Computed values

Li2MnSbO4 (space group Pmn2_1)
functional: PBE+U
largest local spin magnetic moment μ_spin: 4.510 μB

Na2PbPBr (space group Cmmm)
functional: LDA
ΔH_f: -0.60 eV atom⁻¹